Computed values

When Ca$_{2}$O$_{6}$SnTi (space group R3, No. 146) is calculated with WC (remark: doubtful: it includes the strain energy of another functional's geometry), the energy of mixing from CaTiO3 and CaSnO3 in the R-3 structure is 26.94 meV/atom.